Simulation summary

Pt1 Se1 (space group No. 131) | DFT-PBEsol | shear modulus (Hill average): 23.16 GPa | Young's modulus (Hill average): 65.27 GPa | elastic constant C11: 164.6 GPa | elastic constant C12: 56.20 GPa | elastic constant C13: 114.5 GPa | elastic constant C33: 268.6 GPa
ordered Hf$_{0.5}$Zr$_{0.5}$O$_2$ (space group No. 115), -3% biaxial strain parallel to (001), zero out-of-plane strain | HSE06@PBE | calculated smallest direct gap: 6.451 eV
Fe1 Mn1 Ni6 (space group No. 123), -2% (001) biaxial strain | DFT-PBEsol | net moment: 1.18 μB per atom
ordered SnSe$_{0.5}$S$_{1.5}$ (space group No. 166) | WC | bulk modulus: 38 GPa
C1 In1 V2 (space group No. 194), ε_[1$\bar{1}$00] = -1.5%, uniaxial | MACE-MPA-0 (machine-learned potential) | volume: 13.4 Å³ per atom
Nb1 O8 Ti1 V2 (space group No. 35), ε_[001] = -1%, uniaxial | DFT-PBEsol | density of states within about 0.4 eV of the Fermi level: 0.390 states/eV per atom | spin polarisation near the Fermi level: 80.18 % | largest spin moment on one atom: 1.042 μB | energy relative to the unstrained cell: 0.990 meV/atom | uniaxial stress, positive in tension: -2.997 GPa
L10 NiPd (space group P4/mmm), +3.6% shear strain between [100] and [001] | DFT-PBEsol | density of states within about 0.2 eV of the Fermi level: 1.637 states/eV per atom | mean Fermi velocity: 2.817 10⁵ m/s | spin polarisation near the Fermi level: -72.89 % | largest spin moment on one atom: 0.778 μB | energy relative to the unstrained cell: 6.256 meV/atom | shear stress: 4.380 GPa
C2 Hf1 Si1 Ta2 (space group No. 164), at 5 gigapascals | DFT-PBE | density of states within about 0.2 eV of the Fermi level: 0.576 states/eV per atom
hexagonal CdTe (space group No. 186) | DFT-PBEsol | mean electron mass: 0.06 electron masses [experiment: CdTe (F-43m): electron mass 0.11 m_e (298 K)]
WMoS2Se2, sheet, +2.25% biaxial strain in its plane | HSE06@PBE | calculated band gap: 1.72 eV
WS2, sheet | DFT-PBE | mean in-plane Young's modulus of the sheet: 138.7 N/m
K1 Se2 V1 (space group No. 160) | vdW-DF2 | density of states within about 0.2 eV of the Fermi level: 1.049 states/eV per atom | mean Fermi velocity: 0.938 10⁵ m/s | spin polarisation near the Fermi level: 100 % | largest spin moment on one atom: 2.159 μB
hcp Al | DFT-PBEsol | elastic Debye temperature: 376.6 K [experiment: Al (fcc, Fm-3m): Debye temperature 395 K]
ordered In$_{0.5}$Al$_{0.5}$P$_{0.75}$As$_{0.25}$ (space group No. 6), keeping the In$_2$Al$_2$P$_3$Sb lattice | DFT-PBEsol | mean electron mass: 0.08 electron masses
Pt1 Se6 Zr2, two-dimensional (2D) nanosheet | DFT (LDA) | calculated smallest direct gap: 0.902 eV
C5 Pb1 Si4 (space group No. 82) | MS2 | hole mass (harmonic mean over directions): 1.439 m_e